{"formula": "α-cristobalite SiO2(101) with 4.9 single silanols per nm²", "case": "band of the O-H stretch of OH bonded to Si (mixed with the O-H stretch of weakly hydrogen-bonded OH bonded to Si; the lower in wavenumber of 2 such; one mode per cell) at the reacting site before the step La-O-H* + HfCl4 → La-O-HfCl3* + HCl (earlier: LaCp3 binds at O-H and loses Cp as CpH, then H2O replaces the grafted group's Cp with OH, releasing CpH (twice)), 1.6 nm² cell", "xc": "GGA-PBEsol", "remark": "not checked against measurements; other bonds also changed, which the equation doesn't show; rough, from few k-points", "integrated IR absorption intensity per cell, summed over both in-plane polarisations [km/mol]": 130}